Computed values

When YScInN3 (space group P3m1) is calculated with PET-OMAD-S (machine-learned potential), the volume is 12.6 Å³/atom.
When α-tungsten(VI) oxide (space group P4/ncc) is calculated with PBEsol, the calculated band gap is 0.74 eV. Measurements on WO3 (phase not stated) find a band gap of 2.8 eV (orthorhombic).